Calculated properties

[ωB97M-V//ωB97X-D3(BJ)] gas-phase dissociation Ni(OH)(Me-amd) → Ni(Me-amd) + OH, Me-amd: N,N'-dimethylacetamidinato (remark: not checked against measurements): ΔE_diss(0 K) = 3.87 eV
[B2GP-PLYP-D3(BJ)//ωB97X-D3(BJ)] gas-phase dissociation SiMeCl → SiMe + Cl (remark: not checked against measurements): ΔE_diss(0 K) = 4.48 eV